r²SCAN run on hexagonal LaAuSn in P6₃mc finished: mass density = 9.19 g/cm3, formation energy with respect to competing phases = 16 meV atom⁻¹, E_coh = 4.48 eV atom⁻¹, N(E_F) = 0.08 per eV per atom
r²SCAN run on Tl3BSe3 in P21/m finished: mass density = 7.13 g/cm3, formation energy with respect to competing phases = -12 meV atom⁻¹, E_coh = 3.26 eV atom⁻¹
r²SCAN+rVV10 run on monoclinic CsBiO₂ in P2₁/c finished: mass density = 6.85 g/cm3, formation energy with respect to competing phases = 37 meV atom⁻¹, E_coh = 3.73 eV atom⁻¹
r²SCAN run on rutile TiO2 in P42/mnm finished: mass density = 4.25 g/cm3, formation energy with respect to competing phases = 14 meV atom⁻¹, E_coh = 6.77 eV atom⁻¹; vs lab value: density 4.24 g/cm³ (rutile, specific gravity of mineral), cohesive energy 458 kcal/mol (rutile)
r²SCAN+rVV10 run on monoclinic Sn₂OTe in P2₁/m finished: mass density = 6.39 g/cm3, formation energy with respect to competing phases = 129 meV atom⁻¹, E_coh = 3.82 eV atom⁻¹
r²SCAN+rVV10 run on hexagonal AgTaS₂ in P6₃mc finished: mass density = 8.21 g/cm3, E_coh = 5.29 eV atom⁻¹, N(E_F) = 0.067 per eV per atom
GGA-PBE run on tetragonal Hf₂ZnGa₅ in P4/mmm finished: mass density = 9.40 g/cm3, formation energy with respect to competing phases = 15 meV atom⁻¹, E_coh = 3.74 eV atom⁻¹, N(E_F) = 0.30 per eV per atom
GGA-PBE run on trigonal tellurium in P3₁21 finished: mass density = 6.04 g/cm3, formation energy with respect to competing phases = 0 meV atom⁻¹, E_coh = 2.42 eV atom⁻¹; vs lab value: density 6.24 g/cm³ (hexagonal-rhombohedral, metallic), cohesive energy 2 eV per atom (0 K)
GGA-PBE run on cubic MoMn in Pm3̄m finished: mass density = 9.30 g/cm3, formation energy with respect to competing phases = 194 meV atom⁻¹, E_coh = 4.95 eV atom⁻¹, N(E_F) = 1.34 per eV per atom
r²SCAN+rVV10 run on orthorhombic Rb₂CrBr₄ in Cmce finished: mass density = 3.89 g/cm3, formation energy with respect to competing phases = -9 meV atom⁻¹, E_coh = 3.21 eV atom⁻¹
PBE+U run on orthorhombic Fe₃O₂Br₅ in Imm2 finished: mass density = 3.07 g/cm3
r²SCAN+rVV10 run on cubic Cs₂NaLuI₆ in Fm3̄m finished: mass density = 4.69 g/cm3, formation energy with respect to competing phases = 11 meV atom⁻¹, E_coh = 3.25 eV atom⁻¹
r²SCAN run on orthorhombic BaYCuTe₂S in Cmcm finished: mass density = 5.68 g/cm3, formation energy with respect to competing phases = 18 meV atom⁻¹, E_coh = 4.56 eV atom⁻¹
GGA-PBE run on orthorhombic Ti₄Fe₂As₃ in Amm2 finished: mass density = 6.68 g/cm3, formation energy with respect to competing phases = 30 meV atom⁻¹, E_coh = 5.15 eV atom⁻¹, N(E_F) = 0.64 per eV per atom
r²SCAN run on ZnW3N5 in Cm finished: mass density = 12.07 g/cm3, formation energy with respect to competing phases = 34 meV atom⁻¹, E_coh = 5.96 eV atom⁻¹, N(E_F) = 0.05 per eV per atom
r²SCAN run on hexagonal KCdSb in P6₃/mmc finished: mass density = 4.37 g/cm3, E_coh = 2.01 eV atom⁻¹